Simulation summary

Sc4COCl4, sheet / r2SCAN / mean density of states in a window of roughly ±0.2 eV centred on EF 0.314 states/eV per atom
NbTaSi2 (Pmm2), -3% uniaxial strain along [001], other dimensions held / PBE / mean density of states in a window of roughly ±0.2 eV centred on EF 0.384 states/eV per atom / avg. Fermi velocity vF 6.928 10⁵ m/s / strain energy per atom 10.60 meV atom⁻¹ / axial stress under uniaxial loading (tensile positive) -7.138 GPa